rev-vdW-DF2 predicts that the Al(Pt)⁰ defect in PtNi₃Al₄ (I4/mmm, #139) (32-atom host supercell) has a N(E) within ~0.4 eV of E_F of 0.368 states/eV per atom.
r²SCAN gives the V(Ag)⁰ defect (4-fold site) in Ba₂MgAg₃Zn₄ (P-4m2, #115) (30-atom host supercell) a N(E) within ~0.4 eV of E_F of 0.555 states/eV per atom.
r²SCAN predicts that the V(Ag)⁰ defect in MgPd₂Ag (P4/mmm, #123) (32-atom host supercell) has a N(E) within ~0.4 eV of E_F of 0.308 states/eV per atom.
r2SCAN+SOC gives the Ga(Au) defect in AuCu (Pmma, #51) (1/16 substitution) a N(E) within ~0.4 eV of E_F of 0.288 states/eV per atom.
HSE06 gives δ-WN (P-6m2, #187) a N(E) within ~0.4 eV of E_F of 0.437 states/eV per atom.
r2SCAN+D3(BJ) predicts that the V(Hf)⁰ defect (site 2 of 2) in Hf₄Nb₂C₃N₃ (P2/m, #10) (24-atom host supercell) has a N(E) within ~0.4 eV of E_F of 0.220 states/eV per atom.
r²SCAN predicts that P substituting for Ge (next to 2 Ge and 2 Sn) in SnGe (Cm) (1 in 18) has a N(E) within ~0.4 eV of E_F of 0.119 states/eV per atom.
LDA gives the Au(Al) defect in Pd₂Al (Pnma, #62) (1/8 substitution) a N(E) within ~0.4 eV of E_F of 0.372 states/eV per atom.
LDA predicts that Ge substituting for Ga in Rh3NiGa2 (P4/mmm) (1 in 8) has a N(E) within ~0.4 eV of E_F of 0.967 states/eV per atom, a spin polarization near E_F of -32.21 %, a total magnetization of the cell of 4.271 μB and a largest on-site spin moment of 0.647 μB.
PBEsol predicts that La substituting for Sr in SrCa2Zn2 (C2/m) (1 in 5) has a N(E) within ~0.4 eV of E_F of 0.891 states/eV per atom.
HISS gives the Sb(Sn) defect in GeSi₅C₅Sn (Pm, #6) (1/4 substitution) a N(E) within ~0.4 eV of E_F of 0.065 states/eV per atom.
PBEsol gives the Br(Se) defect in Sc₅CSe₄ (I4/m, #87) (1/12 substitution) a N(E) within ~0.4 eV of E_F of 0.482 states/eV per atom.